First-principles data

We ran GGA-PBEsol on BaHgSbH (P4/nmm) (at the lattice parameters of BaHgAsH) and found that its density of states N(E) averaged over approximately EF ± 0.2 eV is 0.132 states/eV per atom.

When RhNiZn₂ (Fm3̄m) is calculated with r²SCAN, the lattice constant a is 5.846 Å, the crystallographic density Dx is 9.717 g cm⁻³ and the avg. NN distance rNN is 2.532 Å.

We ran DFT-LDA on MgCN2 (R-3m) and found that its calculated minimum direct energy gap is 4.334 eV.

When V₂Au (C2/m) is calculated with GGA-PBEsol (remark: without LO-TO splitting), the highest Γ-point phonon frequency is 309 cm⁻¹.

When Zn7S3Te4 (Imm2) (+1.5% shear strain between [001] and [100]) is calculated with PET-OMat-S (machine-learned potential), the frequency of the lowest Γ-point optical mode (negative values denote imaginary frequencies) is 36.13 cm⁻¹.

When Ag₃CuPd₂Sn₂ (Amm2) is calculated with SevenNet-0 (machine-learned potential), the Hill shear modulus is 15.12 GPa, the E_VRH is 43.17 GPa, the Poisson's ratio from the Hill-averaged bulk and shear moduli is 0.428, the polycrystalline P-wave velocity is 3.471 km/s, the polycrystalline shear wave velocity is 1.233 km/s and the Debye temperature (elastic) is 160.7 K.

When Al3NAs2 (I-4m2) (+4.5% biaxial strain in the (001) plane) is calculated with DFT-LDA, the strain-induced change in total energy is 29.87 meV atom⁻¹ and the mean in-plane stress σ∥ (positive = tensile) is 6.133 GPa.

We ran GGA-PBEsol on half-Heusler yttrium platinum antimonide and found that its Hill shear modulus is 53.27 GPa, its E_VRH is 137.7 GPa, its elastic stiffness coefficient c11 is 180.2 GPa, its elastic stiffness coefficient c12 is 75.93 GPa, its elastic stiffness coefficient c44 is 54.04 GPa and its Poisson's ratio from the Hill-averaged bulk and shear moduli is 0.293.